| crystal | space group | case | theory | remark | result |
|---|---|---|---|---|---|
| tetragonal LiCa2FeN2 | P4_2/mnm | interstitial H | r2SCAN | - | binding energy of an extra hydrogen atom to the host lattice 0.09 eV; ΔV_rel(H_i) 1.3 Å³; change in the cell's net magnetic moment due to a single hydrogen interstitial 1 Bohr magnetons |
| monoclinic ScIrO4 | P2_1/c | interstitial H | r2SCAN | - | binding energy of an extra hydrogen atom to the host lattice 1.08 eV; ΔV_rel(H_i) 2.9 Å³; change in the cell's net magnetic moment due to a single hydrogen interstitial 1 Bohr magnetons |
| orthorhombic Pt3Si2 | Cmcm | interstitial H | PBEsol | - | binding energy of an extra hydrogen atom to the host lattice -0.35 eV; ΔV_rel(H_i) 3.0 Å³; change in the cell's net magnetic moment due to a single hydrogen interstitial 0.00 Bohr magnetons |
| orthorhombic Sr3Sn5 | Cmcm | interstitial H | r2SCAN | - | binding energy of an extra hydrogen atom to the host lattice -0.11 eV; ΔV_rel(H_i) 3.1 Å³; change in the cell's net magnetic moment due to a single hydrogen interstitial 0.00 Bohr magnetons |
| monoclinic Gd3Te4 | C2/m | interstitial H | r2SCAN | - | binding energy of an extra hydrogen atom to the host lattice -0.12 eV; ΔV_rel(H_i) 4.4 Å³; change in the cell's net magnetic moment due to a single hydrogen interstitial 0.20 Bohr magnetons |
| orthorhombic La3Co2Ga3 | Cmcm | interstitial H | r2SCAN | - | binding energy of an extra hydrogen atom to the host lattice 0.54 eV; ΔV_rel(H_i) 10.6 Å³; change in the cell's net magnetic moment due to a single hydrogen interstitial 0.01 Bohr magnetons |
| hexagonal Mg15Al | P-6m2 | interstitial H | r2SCAN | - | binding energy of an extra hydrogen atom to the host lattice -0.15 eV; ΔV_rel(H_i) 3.1 Å³; change in the cell's net magnetic moment due to a single hydrogen interstitial 0.00 Bohr magnetons |
| orthorhombic Sr2Au3As | Imm2 | interstitial H | r2SCAN | in a cell of 12 atoms | binding energy of an extra hydrogen atom to the host lattice -0.19 eV; ΔV_rel(H_i) 3.7 Å³ |